First-principles data

Q: What does DFT-r2SCAN give for Gd_{Zn} in rhombohedral ZnInGaO4 (space group #160) (ordered cell, defect charge +1)?
A: The smallest eigenvalue of the on-site force-constant matrix of Gd is 18.4 eV/Å², the on-site IFC of Gd (intermediate axis) is 18.4 eV/Å² and the on-site force constant of Gd along the stiffest direction is 22.7 eV/Å².